Computed values

MACE-MPA-0 (machine-learned potential) predicts that the (001) surface of HfTiO4 (space group P2/c) (5.1 Å film) has a surface formation energy of 1.05 J m⁻².

PBEsol predicts that the (001) surface of rock-salt HfN (space group Fm-3m) (11.2 Å film) has a mean NN distance of 2.203 angstrom, a film thickness measured between the outermost atomic centers of 9.139 angstrom and a min. internuclear distance of 2.139 angstrom.